pyrochlore Ho2Pt2O7
functional: the study of doping limits (r2SCAN, against HSE06's band edges)
n-type doping limit below the conduction-band bottom: 0.16 eV
p-type doping limit above the valence-band top: -0.77 eV